formula	space group	case	theory	calculated bandgap energy [eV]	expt.
KF	Fm-3m	-	GW (G₀W₀@LDA)	10.18	band gap = 10.7 eV (rocksalt)
tetragonal Gd$_{2}$O$_{2}$Te (gadolinium oxytelluride)	I4/mmm, No. 139	-	HSE	1.80	-
CsLaSb2O7	P4/mmm	-	GGA-PBEsol	0.00	-
monoclinic PdAg$_{3}$Cu$_{2}$Sn$_{2}$	Pm, No. 6	+1% isotropic strain within the (100) plane	GGA-PBE	0.00	-